Ba2Fe2O5 [P4/mmm] by r²SCAN -> net spin moment 0.0 Bohr magnetons per atom